At the r2SCAN+U level, V₂B₂O₅ (space group No. 2) shows a volume of 10.1 Å³/atom. According to r2SCAN+rVV10, GaCl₂F (space group No. 2) has a volume of 21.4 Å³/atom. According to r2SCAN, La₃Th₄Ga₃ (space group No. 186) has a volume of 29.8 Å³/atom. According to r2SCAN, Sc₃Ti₄N₈ (space group No. 139) has a volume of 10.6 Å³/atom.